Simulation summary

According to r²SCAN+U, Mg3Mn3As4O16 [P2_1/c] has an energy above the ground-state hull of 39 meV/atom and a density of 3.98 g/cc.

According to r²SCAN+rVV10 shifted to the HSE06 gap, CdSmCsTe3 [Cmcm] has a refractive index n along [100] at λ = 589 nm of 2.97, a refractive index at 589 nm for light polarized along b of 2.67 and an index of refraction along c at a wavelength of 589 nm of 2.90.

At the r²SCAN level, Zr2Fe2Al [Immm] shows a shear modulus G of 55.2 GPa, a Young's modulus of 143 GPa, a Poisson's ratio ν of 0.30, a density of 6.34 g/cc, a bulk modulus of elasticity of 117 GPa and an AU of 0.46.

According to r²SCAN, MnLiFr2H6 [P-3m1] has an energy above the ground-state hull of 0.0 meV/atom, a density of 4.98 g/cc and a formation energy with SOC of -0.269 eV atom⁻¹.

At the r²SCAN+rVV10 level, TlSnAsTe3 [P21/m] shows a total DOS at the Fermi energy calculated with SOC of 0.12 per eV per atom.

At the r²SCAN+rVV10 level, AgY2Sb4 [P-4m2] shows an unscreened free-carrier plasma energy ħω_p of 5.16 eV, a minimum unscreened plasma energy over polarizations of 2.80 eV, a lowest plasmon excitation energy of 14.52 eV, a −ε′/ε″ (633 nm) of 0.05, a percentage of solar radiation absorbed by an opaque slab of 42 % and a luminous transmittance T_lum for a 10 nm thin film of 39 %.

According to r²SCAN, LaPd2Cu [Pnma] has a lightness (L*) of 76, an a* of 0.00, a CIE b* of -1 and a C* (CIELAB color) of 1.

According to r²SCAN, Ga4InAg [C2/m] has a number of electrons in occupied 4d states per Ag atom of 9.7, a centroid of the occupied Ag 4d PDOS (EF = 0) of -5.47 eV, a number of electrons in occupied 5s states per In atom of 1.3, a centroid of the occupied In 5s PDOS (EF = 0) of -4.54 eV, a number of electrons in occupied 5p states per In atom of 1.6 and a centroid of the occupied In 5p PDOS (EF = 0) of -3.95 eV.